First-principles data

NaNpPd2P2 (space group P-3m1); r2SCAN; theoretical bandgap energy: 0.00 eV
ZnFeI4 (space group I-4); HSE06; theoretical bandgap energy: 3.19 eV
Cu3ScTe4 (space group P-43m); HSE06; theoretical bandgap energy: 0.00 eV
strontium tellurite (space group Pnma); HSE06; theoretical bandgap energy: 4.74 eV
SrMg2 (space group Imma); r2SCAN; theoretical bandgap energy: 0.00 eV
SrZnOS (space group Pbca); HSE06; theoretical bandgap energy: 3.78 eV
Ti3Rh2Pd2 (space group C2/m); r2SCAN; theoretical bandgap energy: 0.00 eV
GaRhSe3 (space group Pnma); HSE06; theoretical bandgap energy: 2.05 eV
TiMo4Cr (space group C2/m); r2SCAN; theoretical bandgap energy: 0.00 eV
Rh2PdAl3 (space group P4/mmm); r2SCAN; theoretical bandgap energy: 0.00 eV
Na2ZnS2 (space group Ibam); HSE06; theoretical bandgap energy: 3.57 eV
YFeC (space group P42/mmc); r2SCAN; theoretical bandgap energy: 0.00 eV
Na2CeAg2S4 (space group C2/m); HSE06; theoretical bandgap energy: 1.54 eV
W2MoSe4S2 (space group P3m1); HSE06; theoretical bandgap energy: 1.13 eV
PdRhF6 (space group P21/c); HSE06; theoretical bandgap energy: 1.68 eV
RbHo(SeO4)2 (space group P-3); HSE06 (remark: 4f levels left out); theoretical bandgap energy: 6.16 eV
KNaSb2O4 (space group C2); HSE06; theoretical bandgap energy: 2.99 eV
Mg2TiSnO6 (space group R3); HSE06; theoretical bandgap energy: 4.90 eV
LaThTaN4 (space group I4mm); HSE06; theoretical bandgap energy: 1.00 eV
Ni2PdGe2 (space group Pm); r2SCAN; theoretical bandgap energy: 0.00 eV
pyrite-type platinum pernitride; GW (G0W0@r2SCAN); theoretical bandgap energy: 2.23 eV
Na3AlV2O8 (space group P-3m1); HSE06; theoretical bandgap energy: 4.84 eV
Cu3ZnW4O16 (space group P1); HSE06; theoretical bandgap energy: 3.39 eV
MnZr3Se6 (space group R-3); HSE06; theoretical bandgap energy: 0.00 eV